Computed values

a free-standing (-111) film of 6 cation layers cut from monoclinic (P21/c) HfO2, 2×1 cell, bare, doped with 2 Al for Hf and 1 O vacancy per 87 Å² cell, dopants in the second cation layer
functional: PBEsol on r2SCAN+rVV10 geometries
remark: not checked against measurements
E$_{sol}$ (α-Al2O3 and m-HfO$_{2}$ references): 1.335 eV per Al
Δ(E$_{vac}$,near − E$_{vac}$,far) on doping (faces near to and far from the dopants): -0.24 eV

freestanding ($\bar{1}$11)-oriented monoclinic ZrO$_{2}$ (P21/c) thin film with a thickness of 6 cation layers, bare slab, 2 Al_Zr + 1 V_O per 44 Å² cell, Al in the 2nd cation layer
functional: one-shot HSE06 on r2SCAN+rVV10 orbitals and geometries
remark: not checked against measurements
E$_{sol}$ (α-Al2O3 and m-ZrO$_{2}$ references): 1.077 eV per Al